DFT-r2SCAN predicts that KLiPO3F·H2O (space group P21/c) has a per-axis rms displacement of K atoms from equilibrium at 298 K of 0.142 angstrom, a per-axis rms displacement of Li atoms from equilibrium at 298 K of 0.129 angstrom, a per-axis rms displacement of H atoms from equilibrium at 298 K of 0.180 angstrom, a per-axis rms displacement of P atoms from equilibrium at 298 K of 0.108 angstrom, a per-axis rms displacement of O atoms from equilibrium at 298 K of 0.138 angstrom and a per-axis rms displacement of F atoms from equilibrium at 298 K of 0.157 angstrom.

DFT-r2SCAN predicts that SrZn2As2 (space group P-3m1) has a per-axis rms displacement of Sr atoms from equilibrium at 298 K of 0.094 angstrom, a per-axis rms displacement of Zn atoms from equilibrium at 298 K of 0.106 angstrom and a per-axis rms displacement of As atoms from equilibrium at 298 K of 0.086 angstrom.

r²SCAN+U gives La2ZnVO6 (space group P21/c) a per-axis rms displacement of La atoms from equilibrium at 298 K of 0.076 angstrom, a per-axis rms displacement of Zn atoms from equilibrium at 298 K of 0.073 angstrom, a per-axis rms displacement of V atoms from equilibrium at 298 K of 0.063 angstrom and a per-axis rms displacement of O atoms from equilibrium at 298 K of 0.086 angstrom.

DFT-r2SCAN predicts that sodalite-type Li4Be3(PO4)3Cl has a per-axis rms displacement of Li atoms from equilibrium at 298 K of 0.113 angstrom, a per-axis rms displacement of Be atoms from equilibrium at 298 K of 0.078 angstrom, a per-axis rms displacement of P atoms from equilibrium at 298 K of 0.065 angstrom, a per-axis rms displacement of O atoms from equilibrium at 298 K of 0.083 angstrom and a per-axis rms displacement of Cl atoms from equilibrium at 298 K of 0.120 angstrom.

DFT-r2SCAN gives Ga4SnO7 (space group Pmn21) a per-axis rms displacement of Ga atoms from equilibrium at 298 K of 0.090 angstrom, a per-axis rms displacement of Sn atoms from equilibrium at 298 K of 0.100 angstrom and a per-axis rms displacement of O atoms from equilibrium at 298 K of 0.112 angstrom.

r²SCAN+rVV10 gives PbC4NH5S2 (space group P-1) a per-axis rms displacement of N atoms from equilibrium at 298 K of 0.170 angstrom, a per-axis rms displacement of H atoms from equilibrium at 298 K of 0.213 angstrom, a per-axis rms displacement of Pb atoms from equilibrium at 298 K of 0.146 angstrom, a per-axis rms displacement of C atoms from equilibrium at 298 K of 0.135 angstrom and a per-axis rms displacement of S atoms from equilibrium at 298 K of 0.140 angstrom.

DFT-r2SCAN predicts that calcium hydroxide-II has a per-axis rms displacement of Ca atoms from equilibrium at 298 K of 0.088 angstrom, a per-axis rms displacement of O atoms from equilibrium at 298 K of 0.103 angstrom and a per-axis rms displacement of H atoms from equilibrium at 298 K of 0.165 angstrom.

DFT-r2SCAN gives BaMg3Sn2 (space group C2/m) a per-axis rms displacement of Ba atoms from equilibrium at 298 K of 0.117 angstrom, a per-axis rms displacement of Mg atoms from equilibrium at 298 K of 0.121 angstrom and a per-axis rms displacement of Sn atoms from equilibrium at 298 K of 0.106 angstrom.

DFT-r2SCAN gives TiMnIrSn (space group F-43m) a per-axis rms displacement of Ti atoms from equilibrium at 298 K of 0.077 angstrom, a per-axis rms displacement of Mn atoms from equilibrium at 298 K of 0.100 angstrom, a per-axis rms displacement of Ir atoms from equilibrium at 298 K of 0.091 angstrom and a per-axis rms displacement of Sn atoms from equilibrium at 298 K of 0.087 angstrom.

DFT-r2SCAN predicts that tarbuttite (zinc hydroxyphosphate) has a per-axis rms displacement of Zn atoms from equilibrium at 298 K of 0.094 angstrom, a per-axis rms displacement of H atoms from equilibrium at 298 K of 0.162 angstrom, a per-axis rms displacement of P atoms from equilibrium at 298 K of 0.073 angstrom and a per-axis rms displacement of O atoms from equilibrium at 298 K of 0.094 angstrom.

r²SCAN+rVV10 gives LiBaP (space group P63/mmc) a per-axis rms displacement of Li atoms from equilibrium at 298 K of 0.133 angstrom, a per-axis rms displacement of Ba atoms from equilibrium at 298 K of 0.106 angstrom and a per-axis rms displacement of P atoms from equilibrium at 298 K of 0.100 angstrom.

r²SCAN+rVV10 predicts that Cs2LiRuCl6 (space group P-3m1) has a per-axis rms displacement of Cs atoms from equilibrium at 298 K of 0.156 angstrom, a per-axis rms displacement of Li atoms from equilibrium at 298 K of 0.174 angstrom, a per-axis rms displacement of Ru atoms from equilibrium at 298 K of 0.114 angstrom and a per-axis rms displacement of Cl atoms from equilibrium at 298 K of 0.140 angstrom.

DFT-r2SCAN gives lanthanum yttrium sulfide (space group Pnma) a per-axis rms displacement of La atoms from equilibrium at 298 K of 0.081 angstrom, a per-axis rms displacement of Y atoms from equilibrium at 298 K of 0.086 angstrom and a per-axis rms displacement of S atoms from equilibrium at 298 K of 0.088 angstrom.

DFT-r2SCAN gives fluorite-type PtAl2 (space group Fm-3m) a per-axis rms displacement of Pt atoms from equilibrium at 298 K of 0.076 angstrom and a per-axis rms displacement of Al atoms from equilibrium at 298 K of 0.084 angstrom.

DFT-r2SCAN gives CuBSeS (space group Cc) a per-axis rms displacement of Cu atoms from equilibrium at 298 K of 0.099 angstrom, a per-axis rms displacement of B atoms from equilibrium at 298 K of 0.078 angstrom, a per-axis rms displacement of Se atoms from equilibrium at 298 K of 0.071 angstrom and a per-axis rms displacement of S atoms from equilibrium at 298 K of 0.072 angstrom.

r²SCAN+U gives In2AlVO6 (space group R3) a per-axis rms displacement of In atoms from equilibrium at 298 K of 0.064 angstrom, a per-axis rms displacement of Al atoms from equilibrium at 298 K of 0.062 angstrom, a per-axis rms displacement of V atoms from equilibrium at 298 K of 0.058 angstrom and a per-axis rms displacement of O atoms from equilibrium at 298 K of 0.071 angstrom.

r²SCAN+U predicts that kosmochlor (NaCrSi2O6) has a per-axis rms displacement of Na atoms from equilibrium at 298 K of 0.106 angstrom, a per-axis rms displacement of Cr atoms from equilibrium at 298 K of 0.056 angstrom, a per-axis rms displacement of Si atoms from equilibrium at 298 K of 0.059 angstrom and a per-axis rms displacement of O atoms from equilibrium at 298 K of 0.076 angstrom.

r²SCAN+rVV10 gives K4(CO3)2·3H2O (space group C2/c) a per-axis rms displacement of K atoms from equilibrium at 298 K of 0.134 angstrom, a per-axis rms displacement of H atoms from equilibrium at 298 K of 0.187 angstrom, a per-axis rms displacement of C atoms from equilibrium at 298 K of 0.112 angstrom and a per-axis rms displacement of O atoms from equilibrium at 298 K of 0.158 angstrom.

DFT-r2SCAN gives BaSm2ZnO5 (space group Pnma) a per-axis rms displacement of Ba atoms from equilibrium at 298 K of 0.095 angstrom, a per-axis rms displacement of Sm atoms from equilibrium at 298 K of 0.064 angstrom, a per-axis rms displacement of Zn atoms from equilibrium at 298 K of 0.075 angstrom and a per-axis rms displacement of O atoms from equilibrium at 298 K of 0.091 angstrom.

DFT-r2SCAN predicts that B2 zirconium cobalt (space group Pm-3m) has a per-axis rms displacement of Zr atoms from equilibrium at 298 K of 0.068 angstrom and a per-axis rms displacement of Co atoms from equilibrium at 298 K of 0.078 angstrom.

DFT-r2SCAN gives ScGaO3 (space group R-3) a per-axis rms displacement of Sc atoms from equilibrium at 298 K of 0.064 angstrom, a per-axis rms displacement of Ga atoms from equilibrium at 298 K of 0.062 angstrom and a per-axis rms displacement of O atoms from equilibrium at 298 K of 0.070 angstrom.

DFT-r2SCAN predicts that K2AuPO4 (space group P21/m) has a per-axis rms displacement of K atoms from equilibrium at 298 K of 0.142 angstrom, a per-axis rms displacement of Au atoms from equilibrium at 298 K of 0.120 angstrom, a per-axis rms displacement of P atoms from equilibrium at 298 K of 0.108 angstrom and a per-axis rms displacement of O atoms from equilibrium at 298 K of 0.140 angstrom.

DFT-r2SCAN predicts that half-Heusler LiCdAs has a per-axis rms displacement of Li atoms from equilibrium at 298 K of 0.144 angstrom, a per-axis rms displacement of Cd atoms from equilibrium at 298 K of 0.111 angstrom and a per-axis rms displacement of As atoms from equilibrium at 298 K of 0.094 angstrom.

DFT-r2SCAN gives KCu2NbS4 (space group Ama2) a per-axis rms displacement of K atoms from equilibrium at 298 K of 0.234 angstrom, a per-axis rms displacement of Cu atoms from equilibrium at 298 K of 0.144 angstrom, a per-axis rms displacement of Nb atoms from equilibrium at 298 K of 0.116 angstrom and a per-axis rms displacement of S atoms from equilibrium at 298 K of 0.147 angstrom.

r²SCAN+rVV10 gives CrPSe3S (space group C2/m) a per-axis rms displacement of Cr atoms from equilibrium at 298 K of 0.095 angstrom, a per-axis rms displacement of P atoms from equilibrium at 298 K of 0.097 angstrom, a per-axis rms displacement of Se atoms from equilibrium at 298 K of 0.110 angstrom and a per-axis rms displacement of S atoms from equilibrium at 298 K of 0.099 angstrom.

r²SCAN+rVV10 predicts that KDyS2 (space group R-3m) has a per-axis rms displacement of K atoms from equilibrium at 298 K of 0.117 angstrom, a per-axis rms displacement of Dy atoms from equilibrium at 298 K of 0.084 angstrom and a per-axis rms displacement of S atoms from equilibrium at 298 K of 0.089 angstrom.

DFT-r2SCAN gives Tb3Cu3Sb4 (space group I-43d) a per-axis rms displacement of Tb atoms from equilibrium at 298 K of 0.087 angstrom, a per-axis rms displacement of Cu atoms from equilibrium at 298 K of 0.087 angstrom and a per-axis rms displacement of Sb atoms from equilibrium at 298 K of 0.076 angstrom.

DFT-r2SCAN predicts that SrCaTi2O6 (space group Pmc21) has a per-axis rms displacement of Sr atoms from equilibrium at 298 K of 0.080 angstrom, a per-axis rms displacement of Ca atoms from equilibrium at 298 K of 0.092 angstrom, a per-axis rms displacement of Ti atoms from equilibrium at 298 K of 0.066 angstrom and a per-axis rms displacement of O atoms from equilibrium at 298 K of 0.083 angstrom.

DFT-r2SCAN gives iridarsenite (iridium diarsenide) (space group P21/c) a per-axis rms displacement of Ir atoms from equilibrium at 298 K of 0.050 angstrom and a per-axis rms displacement of As atoms from equilibrium at 298 K of 0.057 angstrom.

r²SCAN+rVV10 predicts that Sr2SiTe2S2 (space group P21/m) has a per-axis rms displacement of Sr atoms from equilibrium at 298 K of 0.118 angstrom, a per-axis rms displacement of Si atoms from equilibrium at 298 K of 0.099 angstrom, a per-axis rms displacement of Te atoms from equilibrium at 298 K of 0.123 angstrom and a per-axis rms displacement of S atoms from equilibrium at 298 K of 0.108 angstrom.

DFT-r2SCAN predicts that strontium zirconate (space group Pnma) has a per-axis rms displacement of Sr atoms from equilibrium at 298 K of 0.086 angstrom, a per-axis rms displacement of Zr atoms from equilibrium at 298 K of 0.058 angstrom and a per-axis rms displacement of O atoms from equilibrium at 298 K of 0.090 angstrom.

r²SCAN+rVV10 predicts that Ba6PtS5 (space group C2/m) has a per-axis rms displacement of Ba atoms from equilibrium at 298 K of 0.103 angstrom, a per-axis rms displacement of Pt atoms from equilibrium at 298 K of 0.117 angstrom and a per-axis rms displacement of S atoms from equilibrium at 298 K of 0.107 angstrom.